Computed values

Q: What does PBEsol give for ScRh2NiB in P4/mmm?
A: The elastic modulus C33 is 368.0 GPa, the elastic modulus C44 is 67.06 GPa, the ν (Hill average) is 0.299, the aggregate compressional wave velocity VP is 6.344 km/s, the polycrystalline transverse sound velocity is 3.394 km/s and the θD from elastic constants is 482.7 K.

Task: estimate the PBEsol result for YSc2InN4 in P4/mmm, no. 123.
Answer: elastic modulus C33 348.2 GPa, elastic modulus C44 134.6 GPa, ν (Hill average) 0.220, aggregate compressional wave velocity VP 7.861 km/s, polycrystalline transverse sound velocity 4.710 km/s and θD from elastic constants 670.1 K

Task: estimate the PBEsol+D4+SOC result for Na2ThAs2 in P-3m1, no. 164.
Answer: elastic modulus C33 62.92 GPa, elastic modulus C44 27.97 GPa, ν (Hill average) 0.253, aggregate compressional wave velocity VP 3.926 km/s, polycrystalline transverse sound velocity 2.257 km/s and θD from elastic constants 254.1 K

Q: What does PBEsol give for Pb2CGe in R3m, no. 160?
A: The elastic modulus C33 is 98.29 GPa, the elastic modulus C44 is 20.24 GPa, the ν (Hill average) is 0.330, the aggregate compressional wave velocity VP is 3.175 km/s, the polycrystalline transverse sound velocity is 1.599 km/s and the θD from elastic constants is 183.4 K.